Simulation summary

Crystal	Space group	Case	Theory	Remark	Result
O out-diffusion at the Ru(0001) surface	-	1.7 O/nm², subsurface (≤ 2.15 Å deep) → surface, most stable site of each	r2SCAN+rVV10 on rescaled rev-vdW-DF2 geometries	-	overall electronic energy barrier (w/o ZPVE) 0.52 eV
bare Cu(111)	-	tricarbonyl(2,3-dimethylbutadiene)ruthenium adsorbed on a full inhibitor layer of aniline (bound by aniline → C6H6N* + ½ H2; 5.4 per nm²), less one molecule per cell,, 1.48 nm² cell, gas at 10 Pa	transition-state theory on r2SCAN+rVV10	not checked against measurements; with estimated vibrations	lg θeq for molecular adsorption at 250 °C, with no reactions considered -10.5
layered hexagonal (held flat) GaN with Sc on 16.7% of the cation sites, with the dopants filling adjacent basal planes in turn	-	stress-free, Ga40Sc8N48 cell	r2SCAN+rVV10	-	unit-cell volume per cation site 22.71 Å^3; c/a ratio 1.342
CH₃I adsorbed on the Al/Ir-terminated IrAl(110) surface	-	-	detailed balance with unit sticking on rev-vdW-DF2	this method missed its lab check on binding energies	log10 k_des (s⁻¹) at 200 °C 6.2; log10 k_des (s⁻¹) at 300 °C 7.7; log10 k_des (s⁻¹) at 400 °C 8.7
a free-standing (111) film of 5 cation layers cut from polar orthorhombic (Pca21) HfO2	-	polar axis c, at +1.5% biaxial strain, bare	r2SCAN+rVV10	not checked against measurements	⟨M–O⟩ bond length of 2-coordinated O at the negative polar (P⁻) termination 1.99 Å; average Bader charge of O bonded to 2 cations at the negative polar face -1.25 e; ⟨M–O⟩ bond length of 3-coordinated O at the negative polar (P⁻) termination 2.15 Å; average Bader charge of O bonded to 3 cations at the negative polar face -1.34 e; ⟨M–O⟩ bond length of 4-coordinated O at the negative polar (P⁻) termination 2.20 Å; average Bader charge of O bonded to 4 cations at the negative polar face -1.33 e
atomic N adsorbed on fluorinated bixbyite In2O3(111), with 3.4 bridging F per nm²	-	at an adsorbate coverage of 0.56 per square nanometre	r2SCAN+rVV10	the gap nearly closes, so it's sensitive to the cell and method; a bond of the surface opens	nonlocal dispersion component of E_ads -0.11 eV; change in zero-point energy upon adsorption 0.10 eV; highest harmonic wavenumber of the adsorbate 1474 cm⁻¹
wurtzite AlN with P on 8.33% of the anion sites	-	stress-free, Al48P4N44 cell	r2SCAN+rVV10	-	volumetric mass density 3.201 g/cm3; effective polar phonon frequency normal to the c axis 644 cm⁻¹; effective polar phonon frequency along c 565 cm⁻¹
the Σ65 (970)[001] symmetric tilt grain boundary in bcc Ta	-	-	DFT-r2SCAN	-	shortest tantalum-tantalum distance 2.62 Å
phenol adsorbed on Si(100)-(2×1), with one H on each dimer atom	-	coverage 0.85 per nm², intact	r2SCAN+rVV10	-	net charge of the adsorbed species by Bader partitioning -0.01 e; vacuum energy level shift on adsorption 0.06 eV
gaseous MoMeF5	-	name: pentafluoro(methyl)molybdenum	ωB97M-V//ωB97X-D3(BJ)	-	Mo 4d character of the added electron's orbital in the geometry-optimised anion 68 %; F 2p character of the added electron's orbital in the geometry-optimised anion 23 %; fraction of the relaxed anion's excess-electron orbital outside the occupied free-atom shells 5 %; RMS radius of the excess-electron orbital in the relaxed anion 1.3 Å
rearranged form of amorphous SiO2 with F	-	one impact of a neutral 25 eV H atom, incident along the normal, aimed at a point 0.1 Å from the highest Si atom, on a line that passes 0.89 Å from F 0.8 Å above the top and 0.10 Å from Si 0.4 Å below the top, slab at 0 K, depths below the host's highest atom, negative above it	r2SCAN molecular dynamics	one trajectory, not a mean; a learned potential made the glass	E_kin,proj(t = 5.6 fs) 5.56 eV; E_kin,proj(t = 6.4 fs) 16.53 eV; E_kin,proj(t = 7.4 fs) 21.62 eV; E_kin,proj(t = 8.4 fs) 22.54 eV; E_kin,proj(t = 9.3 fs) 22.78 eV; E_kin,proj(t = 10.3 fs) 22.81 eV
adatom of boron on the NiSi(111) surface terminated by a mixed nickel–silicon layer	-	axes b < a < c, 1.3 B atoms/nm², most stable site	BEEF-vdW on rescaled rev-vdW-DF2 geometries	the same calculation in rev-vdW-DF2 missed its lab check on pure metals	B chemisorption energy (gas ref. BH₃ − 3/2 H₂, exothermic negative) -0.87 eV
borophosphosilicate glass with three B and two P to 14 Si (modelled as Si28B6P4O75)	-	reaction Si-O + H2O → Si-OH + H-O of one molecule with one Si-O bond, at one 1.61 Å bond picked as typical, with the attacked Si bonded to 4 O, and the leaving O to 2 Si at an angle of 144° to the bond	PBE0-D3(BJ) on r2SCAN+rVV10 geometries	the glass is a bond-switching model	computed Γ-point band gap of the cell before the molecule is introduced 7.81 eV; computed supercell band gap at Γ with the unreacted molecule nearby 7.76 eV; computed Γ-point band gap of the cell at the transition state 7.80 eV; computed Eg(Γ) of the product cell 7.79 eV
the gas-phase dissociation ZnMe(StBu)⁺ → Zn(StBu)⁺ + CH3	-	-	ωB97M-V//ωB97X-D3(BJ)	not checked against measurements	reaction energy for dissociation at 0 K 2.35 eV
7 at.% F-doped silica glass (SiOF) modeled as Si₃₆F₈O₆₈	-	reaction Si-F + HF → Si-F + HF of one molecule with one Si-F bond, at one 1.58 Å bond picked as typical, with the attacked Si bonded to F at 1.58, O at 1.60, O at 1.60 and O at 1.61 Å, and the leaving F to 1 Si, in the product	r2SCAN+rVV10	the glass is a bond-switching model	Si–F distance (attacked atom to the molecule's F) 1.58 Å
the reaction Cu(hfac)(vtms)* → Cu(vtms)* + hfac* on Al-terminated θ-CuAl2(001)	-	hfac: hexafluoroacetylacetonate, vtms: vinyltrimethylsilane, SiC5H12	r2SCAN+rVV10//rev-vdW-DF2	the same calculation in rev-vdW-DF2 missed its lab check; the barrier may be too low, as DFT didn't follow the whole path; it probably has a faster way to split	activation energy from the adsorbed reactant 0.23 eV; apparent activation barrier, referenced to the gas-phase reactant -3.32 eV
tungsten disilicide	I4/mmm, No. 139	interstitial chlorine atom (Clᵢ)	PBEsol + defect scattering theory	not checked against measurements; only the initial slope, as a whole at.% may add far less	Δρ0,avg/c in the dilute limit 48.1 μΩ cm per at.%
an isolated pair of neutral Ca and Lu atoms	-	lowest electronic state found, spin-unrestricted	scalar-relativistic r2SCAN	-	N↑ − N↓ at 2.2 Å separation 3; N↑ − N↓ at 2.4 Å separation 3; N↑ − N↓ at 2.6 Å separation 3
bulk rock-salt TaC	-	no applied stress	r2SCAN+rVV10	not checked against measurements	lattice constant a 4.454 Å
unsupported (100) nanosheet comprising 6 cationic layers of antipolar Pbca-Hf₀.₅Zr₀.₅O₂	-	indexed on a 10.0 × 5.2 × 5.1 Å cell, Hf and Zr in alternate planes, in-plane lattice relaxed, with areas as cut, bare	one-shot HSE06 on r2SCAN+rVV10 orbitals and geometries	this method missed its lab check; the k-mesh can miss a band edge	ionization energy from the bulk VBM averaged over both surfaces 8.70 eV
CoCp adsorbed on Si-terminated CoSi2(111)	-	-	r2SCAN+rVV10//rev-vdW-DF2	the same calculation in rev-vdW-DF2 missed its lab check	E_form (ref. Co(s), CH₄(g), H₂(g)) 4.70 eV
amorphous In-Ga-Zn-O (In:Ga:Zn = 2:2:1)	-	O atom (bonded to 4 In at 2.07 to 2.47 Å), quenched, defect-free, sample ID 1	LAK on r2SCAN geometries	such values missed their lab check; a learned potential made the glass; the sign means little, as η is near 1	C_Q(¹⁷O) 3.41 MHz
the reaction Al(CH3)F2* → AlF2* + CH3* on W(110)	-	-	r2SCAN+rVV10//rev-vdW-DF2	this method puts whole depositions too far uphill	ΔE_rxn (species adsorbed separately) -0.45 eV
Si/Ti-terminated (131) surface of C54-type TiSi₂ with an adsorbed NH₂ layer (lattice constants a < b < c)	-	A = 1.11 nm²	RPBE//rev-vdW-DF2	not checked against measurements; at best metastable in rev-vdW-DF2; lies above a mixture of thinner and denser layers in rev-vdW-DF2	adsorbate formation energy averaged over the layer, 13.6 nm⁻², with chemical potentials set by NH₃(g) and H₂(g) 0.31 eV